{"formula": "BiSb3Se4Te2", "sg": "R3m, no. 160", "xc": "PET-OMAD-S+D3(BJ) (machine-learned potential)", "shear modulus (Hill average) [GPa]": 20.89, "Young's modulus (Hill average) [GPa]": 54.80, "elastic constant C11 [GPa]": 77.05, "elastic constant C12 [GPa]": 28.11, "elastic constant C13 [GPa]": 40.79, "elastic constant C33 [GPa]": 63.02}
{"formula": "Au", "xc": "PET-OMAD-S (machine-learned potential)", "shear modulus (Hill average) [GPa]": 17.57, "Young's modulus (Hill average) [GPa]": 50.86, "elastic constant C11 [GPa]": 176.6, "elastic constant C12 [GPa]": 152.9, "elastic constant C44 [GPa]": 22.94, "Poisson's ratio (Hill average)": 0.447, "experiment": "shear modulus 28 GPa (fcc, 293 K), Young's modulus 82.7 GPa (298 K), C11 186 GPa (fcc, single crystal, 298 K), C12 163.1 GPa (fcc, 300 K), C44 42 GPa (fcc), Poisson's ratio 0.44 (annealed)"}